Calculated properties

Calculations on WNbO4 [P-42_1m] with DFT (PBEsol) yield a volume of 11.4 Å³/atom.
Calculations on rock-salt NaCl [Fm-3m] with DFT (PBE) yield a hole mass (harmonic mean over directions) of 1.367 m_e.
With DFT (PBEsol), we obtain for Co2NiSi6 [I4/mmm] (ε_biax = +2.4% in the (001) plane) a volume of 12.9 Å³/atom.
Calculations on Cs3Bi [Fm-3m] with DFT (PBEsol) yield a mean electron mass of 0.12 m_e.
With MACE-MPA-0 (machine-learned potential), we obtain for LiCoF4 [P2_1/c] ([100] axis strained uniaxially by -1%) (remark: not the ground state) an energy relative to the unstrained cell of 0.196 meV/atom and a uniaxial stress, positive in tension of -0.554 GPa.
Calculations on ScVSi2 [Pmn2_1] (ε_biax = -2% in the (001) plane) with PET-MAD-S 1.6 (machine-learned potential) yield an energy relative to the unstrained cell of 11.20 meV/atom and a mean in-plane stress, positive in tension of -6.027 GPa.
With DFT-LDA, we obtain for Fe3RhN [Pm-3m] a bulk modulus of 207 GPa.
Calculations on SnSi3O8 [C2] with DFT (PBEsol) yield a volume of 15.6 Å³/atom.